Calculated properties

Formula, Symmetry, Functional, Result, measured
TaCo2RhH, P4/mmm, r²SCAN, crystallographic density Dx 12.67 g cm⁻³; decomposition energy (negative if stable) 32 meV atom⁻¹; cohesive energy 5.24 eV atom⁻¹; electronic density of states at the Fermi level N(EF) 0.22 per eV per atom, -
CaGa3N3, R3m, r²SCAN, crystallographic density Dx 5.43 g cm⁻³; decomposition energy (negative if stable) 36 meV atom⁻¹; cohesive energy 4.27 eV atom⁻¹, -
Cs2RbCl3, Cmmm, r2SCAN+rVV10, crystallographic density Dx 3.88 g cm⁻³; decomposition energy (negative if stable) 7 meV atom⁻¹; cohesive energy 3.37 eV atom⁻¹, -
CaHfS2, P6_3/mmc, r²SCAN, crystallographic density Dx 6.02 g cm⁻³; decomposition energy (negative if stable) 226 meV atom⁻¹; cohesive energy 5.44 eV atom⁻¹; electronic density of states at the Fermi level N(EF) 0.18 per eV per atom, -
Ta2BeB6, P6/mmm, GGA-PBE, crystallographic density Dx 9.28 g cm⁻³; decomposition energy (negative if stable) 59 meV atom⁻¹; cohesive energy 6.77 eV atom⁻¹; electronic density of states at the Fermi level N(EF) 0.18 per eV per atom, -
tetragonal BiOCl, -, r2SCAN+D4, crystallographic density Dx 7.70 g cm⁻³, density 7.7 g/cm³ (298 K)
BeO, Pnnm, r²SCAN, crystallographic density Dx 3.00 g cm⁻³; cohesive energy 6.29 eV atom⁻¹, "BeO (P63mc): density 3000 kg/m³ (300 K), cohesive energy 1172 kJ/mol (heats of formation)"
NaZr2S4, R-3m, r2SCAN+rVV10, crystallographic density Dx 3.79 g cm⁻³; decomposition energy (negative if stable) 22 meV atom⁻¹; cohesive energy 5.41 eV atom⁻¹; electronic density of states at the Fermi level N(EF) 0.41 per eV per atom, -
monoclinic double perovskite La2MgHfO6, -, GGA-PBE, crystallographic density Dx 7.12 g cm⁻³; decomposition energy (negative if stable) 14 meV atom⁻¹; cohesive energy 6.83 eV atom⁻¹, -
MgTe, F-43m, r²SCAN, crystallographic density Dx 3.73 g cm⁻³; decomposition energy (negative if stable) -525 meV atom⁻¹; cohesive energy 3.05 eV atom⁻¹, "MgTe (phase not stated): cohesive energy 132 kcal/mol (four-coordinate structure); MgTe (wurtzite, P63mc): density 3.85 g/cm³"
Li9Ge2B, P6/mmm, r²SCAN, crystallographic density Dx 2.21 g cm⁻³; decomposition energy (negative if stable) 196 meV atom⁻¹; cohesive energy 2.47 eV atom⁻¹; electronic density of states at the Fermi level N(EF) 0.14 per eV per atom, -
Te, I4/mmm, GGA-PBE, crystallographic density Dx 5.36 g cm⁻³; decomposition energy (negative if stable) 166 meV atom⁻¹; cohesive energy 2.25 eV atom⁻¹; electronic density of states at the Fermi level N(EF) 0.72 per eV per atom, "Te (P3121): cohesive energy 199 kJ/mol, or 2.06 eV per atom (standard atomisation enthalpy); Te (hexagonal-rhombohedral, P3121): density 6.24 g/cm³ (293 K)"
Li3TaS4, P4_2/nmc, r²SCAN, crystallographic density Dx 3.14 g cm⁻³; decomposition energy (negative if stable) 97 meV atom⁻¹; cohesive energy 4.35 eV atom⁻¹, -
Zn2Cr3O8, R-3m, r2SCAN+U, crystallographic density Dx 4.99 g cm⁻³; decomposition energy (negative if stable) 95 meV atom⁻¹, -
Ba2Fe4Cr2O11, R3, r2SCAN+U, crystallographic density Dx 4.82 g cm⁻³; decomposition energy (negative if stable) 0 meV atom⁻¹, -
Na2CdCl4, Imma, r²SCAN, crystallographic density Dx 2.73 g cm⁻³; cohesive energy 2.97 eV atom⁻¹, -
Li2CuO2, Immm, r2SCAN+rVV10, crystallographic density Dx 3.79 g cm⁻³; decomposition energy (negative if stable) -28 meV atom⁻¹; cohesive energy 4.19 eV atom⁻¹, "density 3.68 g/cm³ (single crystal, X-ray diffraction)"
Ti4TaN5, I4/mmm, r²SCAN, crystallographic density Dx 7.54 g cm⁻³; decomposition energy (negative if stable) 63 meV atom⁻¹; cohesive energy 6.83 eV atom⁻¹; electronic density of states at the Fermi level N(EF) 0.40 per eV per atom, -
FeB2O4, P-1, r2SCAN+U, crystallographic density Dx 4.14 g cm⁻³; decomposition energy (negative if stable) 17 meV atom⁻¹, -
ScVNi2Si2, Pmn21, GGA-PBE, crystallographic density Dx 5.53 g cm⁻³; cohesive energy 5.40 eV atom⁻¹; electronic density of states at the Fermi level N(EF) 0.35 per eV per atom, -
Sc3OsC4, Immm, r²SCAN, crystallographic density Dx 6.72 g cm⁻³; decomposition energy (negative if stable) 2 meV atom⁻¹; cohesive energy 6.88 eV atom⁻¹; electronic density of states at the Fermi level N(EF) 0.29 per eV per atom, -
SOCl3, P1, r²SCAN, crystallographic density Dx 1.80 g cm⁻³; decomposition energy (negative if stable) 32 meV atom⁻¹; cohesive energy 2.45 eV atom⁻¹, -
CsCoP, P4/nmm, r²SCAN, crystallographic density Dx 4.10 g cm⁻³; cohesive energy 3.41 eV atom⁻¹; electronic density of states at the Fermi level N(EF) 0.447 per eV per atom, -
TlBiSeBr2, P21/m, rev-vdW-DF2, crystallographic density Dx 6.42 g cm⁻³; decomposition energy (negative if stable) 41 meV atom⁻¹, -
FeGeAs2, I-42d, GGA-PBE, crystallographic density Dx 5.22 g cm⁻³; decomposition energy (negative if stable) 295 meV atom⁻¹; cohesive energy 3.55 eV atom⁻¹; electronic density of states at the Fermi level N(EF) 0.76 per eV per atom, -
Ruddlesden-Popper Sr3Mn2O7, -, r2SCAN+U, crystallographic density Dx 5.56 g cm⁻³, -
CsSc(SeO3)2, P6_3mc, GGA-PBE, crystallographic density Dx 3.53 g cm⁻³; decomposition energy (negative if stable) 13 meV atom⁻¹; cohesive energy 4.62 eV atom⁻¹, -
Eu2HF3, Pmn21, r²SCAN, crystallographic density Dx 6.81 g cm⁻³; decomposition energy (negative if stable) 16 meV atom⁻¹; cohesive energy 4.78 eV atom⁻¹, -
Rb2PdSe6, P-4, r2SCAN+rVV10, crystallographic density Dx 4.59 g cm⁻³; decomposition energy (negative if stable) 86 meV atom⁻¹; cohesive energy 3.05 eV atom⁻¹, -
MnP4, C2/c, r²SCAN, crystallographic density Dx 3.98 g cm⁻³; decomposition energy (negative if stable) 23 meV atom⁻¹; cohesive energy 3.68 eV atom⁻¹; electronic density of states at the Fermi level N(EF) 0.02 per eV per atom, "MnP4 (monoclinic, eight-layer stacking variant, C2/c): density 4.09 g/cm³ (directly measured density)"
VO2F, Cmcm, r2SCAN+rVV10, crystallographic density Dx 3.65 g cm⁻³; cohesive energy 5.51 eV atom⁻¹, -
CaIr2Be2, I4/mmm, r²SCAN, crystallographic density Dx 9.25 g cm⁻³; cohesive energy 5.31 eV atom⁻¹; electronic density of states at the Fermi level N(EF) 0.29 per eV per atom, -